Computed values

Q: What does r²SCAN-D4//ωB97X-D3(BJ) give for the gas-phase dissociative ionization e⁻ + ZrF(NMe2)2 → ZrF(NMe2)⁺ + NMe2 + 2 e⁻ (remark: not checked against measurements)?
A: The 0 K thermochemical threshold energy is 9.91 eV.

Task: estimate the PBE0-D3(BJ)//ωB97X-D3(BJ) result for the gas-phase electron-impact dissociative ionization e + SnH3F → SnH3⁺ + F + 2e (remark: not checked against measurements).
Answer: 0 K thermochemical threshold energy 12.50 eV

Q: What does PBE0-D3(BJ)//ωB97X-D3(BJ) give for the gas-phase dissociative ionization e⁻ + SiCl3(OtBu) → SiCl3⁺ + OtBu + 2 e⁻ (remark: not checked against measurements)?
A: The 0 K thermochemical threshold energy is 12.77 eV.

Task: estimate the B2GP-PLYP-D3(BJ)//ωB97X-D3(BJ) result for the gas-phase dissociative ionization e⁻ + Zr(OMe)4 → Zr(OMe)3 + OCH3⁺ (rearranged) + 2 e⁻ (remark: not checked against measurements).
Answer: 0 K thermochemical threshold energy 12.09 eV

Q: What does B2GP-PLYP-D3(BJ)//ωB97X-D3(BJ) give for the gas-phase dissociative ionization e⁻ + PtBr2(CO) → PtBr2⁺ + CO + 2 e⁻ (remark: not checked against measurements; a ground state's spin is unsure)?
A: The 0 K thermochemical threshold energy is 11.75 eV.

Q: What does B2GP-PLYP-D3(BJ)//ωB97X-D3(BJ) give for the gas-phase electron-impact dissociative ionization PbOCl + e⁻ → Cl⁺ + PbO + 2e⁻ (remark: not checked against measurements)?
A: The 0 K thermochemical threshold energy is 14.50 eV.

Task: estimate the PBE0-D3(BJ)//ωB97X-D3(BJ) result for the reaction COBr(g) + e⁻ → CBr⁺(g) + O⁻(g) + e⁻ (remark: not checked against measurements).
Answer: 0 K thermochemical threshold energy 15.13 eV

Q: What does CCSD(T)//ωB97X-D3(BJ) give for the gas-phase dissociative ionization e⁻ + In(allyl)Me2 → InMe2⁺ + allyl + 2 e⁻ (remark: not checked against measurements)?
A: The 0 K thermochemical threshold energy is 7.99 eV.

Task: estimate the CCSD(T)//ωB97X-D3(BJ) result for the gas-phase dissociative electron attachment e⁻ + CH3C≡CH → CH2C≡CH⁻ + H (parent molecule: propyne) (remark: not checked against measurements).
Answer: 0 K thermochemical threshold energy 2.98 eV

Q: What does CCSD(T)//ωB97X-D3(BJ) give for the gas-phase dissociative ionization e⁻ + ScH(NHMe)2 → ScH(NHMe)⁺ + NHMe + 2 e⁻ (remark: not checked against measurements)?
A: The 0 K thermochemical threshold energy is 10.26 eV.

Task: estimate the B2GP-PLYP-D3(BJ)//ωB97X-D3(BJ) result for the gas-phase electron-impact dissociative ionization e + SnFBr3 → SnFBr2⁺ + Br + 2e (remark: not checked against measurements).
Answer: 0 K thermochemical threshold energy 11.64 eV

Q: What does ωB97M-V//ωB97X-D3(BJ) give for the gas-phase dissociative ionization e⁻ + Sc(MeCp)3 → Sc(MeCp)2 + MeCp⁺ + 2 e⁻ (remark: not checked against measurements; a ground state's spin is unsure)?
A: The 0 K thermochemical threshold energy is 11.00 eV.

Task: estimate the ωB97M-V//ωB97X-D3(BJ) result for the gas-phase dissociative ionization e⁻ + tBuNH2 → (CH3)2CNH2 + CH3⁺ + 2 e⁻ (parent molecule: tert-butylamine).
Answer: 0 K thermochemical threshold energy 13.17 eV

Q: What does r²SCAN-D4//ωB97X-D3(BJ) give for the gas-phase dissociative electron attachment e⁻ + FeCpCl → FeCp + Cl⁻ (remark: not checked against measurements; a ground state's spin is unsure)?
A: The 0 K thermochemical threshold energy is 1.22 eV.

Task: estimate the B2GP-PLYP-D3(BJ)//ωB97X-D3(BJ) result for the gas-phase dissociative electron attachment e⁻ + SiH3(OPh) → SiH3 + OPh⁻ (remark: not checked against measurements).
Answer: 0 K thermochemical threshold energy 1.71 eV

Q: What does ωB97M-V//ωB97X-D3(BJ) give for the gas-phase dissociative ionization e⁻ + CH2=C=CH2 → CH2C≡CH⁺ + H + 2 e⁻ (parent molecule: allene)?
A: The 0 K thermochemical threshold energy is 12.49 eV.